Computed values

We ran r2SCAN+rVV10 on BiPtTe in P3m1, #156 (remark: metallic, and in good metals electrons carry most of the heat) and found that its bulk over shear modulus is 3.05, its longitudinal sound speed is 2.70 km/s, its transverse sound speed is 1.29 km/s, its mean sound speed is 1.45 km/s, its Debye temperature is 146 K and its minimum lattice thermal conductivity is 0.34 W/(m K).
When PdRhTe3 in Cmc21 is calculated with DFT (r2SCAN) (remark: metallic, and in good metals electrons carry most of the heat), the bulk over shear modulus is 2.80, the longitudinal sound speed is 4.17 km/s, the transverse sound speed is 2.05 km/s, the mean sound speed is 2.30 km/s, the Debye temperature is 240 K and the minimum lattice thermal conductivity is 0.56 W/(m K).
When Mg3Mo2O8(SeO3) in P-1, #2 is calculated with DFT (r2SCAN), the bulk over shear modulus is 2.06, the longitudinal sound speed is 6.42 km/s, the transverse sound speed is 3.49 km/s, the mean sound speed is 3.89 km/s, the Debye temperature is 505 K and the minimum lattice thermal conductivity is 1.4 W/(m K).
We ran DFT (r2SCAN) on SnW2O8 in P2/c, #13 and found that its bulk over shear modulus is 1.98, its longitudinal sound speed is 5.12 km/s, its transverse sound speed is 2.82 km/s, its mean sound speed is 3.14 km/s, its Debye temperature is 405 K and its minimum lattice thermal conductivity is 1.1 W/(m K).
When Ni2MnS4 in Imma, #74 is calculated with DFT (r2SCAN) (remark: metallic, and in good metals electrons carry most of the heat), the bulk over shear modulus is 1.90, the longitudinal sound speed is 5.61 km/s, the transverse sound speed is 3.12 km/s, the mean sound speed is 3.47 km/s, the Debye temperature is 411 K and the minimum lattice thermal conductivity is 1.0 W/(m K).
We ran DFT (r2SCAN) on famatinite (Cu3SbS4) and found that its bulk over shear modulus is 2.55, its longitudinal sound speed is 4.98 km/s, its transverse sound speed is 2.53 km/s, its mean sound speed is 2.83 km/s, its Debye temperature is 314 K and its minimum lattice thermal conductivity is 0.77 W/(m K).
When HgMoO4 in C2/c, #15 is calculated with DFT (r2SCAN), the bulk over shear modulus is 2.12, the longitudinal sound speed is 4.02 km/s, the transverse sound speed is 2.16 km/s, the mean sound speed is 2.41 km/s, the Debye temperature is 300 K and the minimum lattice thermal conductivity is 0.81 W/(m K).
We ran DFT (r2SCAN) on La2Ni3RhGa4 in P-4m2, #115 (remark: metallic, and in good metals electrons carry most of the heat) and found that its bulk over shear modulus is 3.24, its longitudinal sound speed is 4.48 km/s, its transverse sound speed is 2.09 km/s, its mean sound speed is 2.36 km/s, its Debye temperature is 270 K and its minimum lattice thermal conductivity is 0.71 W/(m K).
When Mg2Co3O8 in P-1, #2 is calculated with r2SCAN+U, the bulk over shear modulus is 2.51, the longitudinal sound speed is 7.44 km/s, the transverse sound speed is 3.80 km/s, the mean sound speed is 4.25 km/s, the Debye temperature is 594 K and the minimum lattice thermal conductivity is 1.8 W/(m K).
We ran r2SCAN+U on NiSn(BO3)2 in R-3 and found that its bulk over shear modulus is 1.91, its longitudinal sound speed is 7.61 km/s, its transverse sound speed is 4.22 km/s, its mean sound speed is 4.70 km/s, its Debye temperature is 662 K and its minimum lattice thermal conductivity is 2.0 W/(m K).
When NbW in P4/nmm, #129 is calculated with DFT (r2SCAN) (remark: metallic, and in good metals electrons carry most of the heat), the bulk over shear modulus is 2.77, the longitudinal sound speed is 5.12 km/s, the transverse sound speed is 2.53 km/s, the mean sound speed is 2.84 km/s, the Debye temperature is 330 K and the minimum lattice thermal conductivity is 0.86 W/(m K).
We ran DFT (r2SCAN) on CoCr4Te8 in P-3m1, #164 (remark: metallic, and in good metals electrons carry most of the heat) and found that its bulk over shear modulus is 1.82, its longitudinal sound speed is 3.39 km/s, its transverse sound speed is 1.91 km/s, its mean sound speed is 2.12 km/s, its Debye temperature is 216 K and its minimum lattice thermal conductivity is 0.47 W/(m K).
We ran DFT (r2SCAN) on Sc4N in C2/c, #15 (remark: metallic, and in good metals electrons carry most of the heat) and found that its bulk over shear modulus is 2.01, its longitudinal sound speed is 6.27 km/s, its transverse sound speed is 3.43 km/s, its mean sound speed is 3.83 km/s, its Debye temperature is 421 K and its minimum lattice thermal conductivity is 1.0 W/(m K).
When Ba5Ge3 in P4/ncc, #130 is calculated with DFT (r2SCAN) (remark: metallic, and in good metals electrons carry most of the heat), the bulk over shear modulus is 1.73, the longitudinal sound speed is 3.03 km/s, the transverse sound speed is 1.73 km/s, the mean sound speed is 1.92 km/s, the Debye temperature is 170 K and the minimum lattice thermal conductivity is 0.32 W/(m K).
When Sr6GaN2 in C2/m, #12 is calculated with r2SCAN+rVV10 (remark: metallic, and in good metals electrons carry most of the heat), the bulk over shear modulus is 1.76, the longitudinal sound speed is 3.87 km/s, the transverse sound speed is 2.20 km/s, the mean sound speed is 2.45 km/s, the Debye temperature is 229 K and the minimum lattice thermal conductivity is 0.46 W/(m K).
We ran DFT (r2SCAN) on Hf2PdN in Cmcm, #63 (remark: metallic, and in good metals electrons carry most of the heat) and found that its bulk over shear modulus is 2.74, its longitudinal sound speed is 4.73 km/s, its transverse sound speed is 2.34 km/s, its mean sound speed is 2.63 km/s, its Debye temperature is 318 K and its minimum lattice thermal conductivity is 0.86 W/(m K).